Computed values

We ran the learned potential PET-MAD (on structures that it relaxed and DFT didn't) on BiOF (Fddd) (ion: F, by: vacancy) and found that its fluorine vacancy migration energy E_m (machine-learning interatomic potential) is 0.14 eV.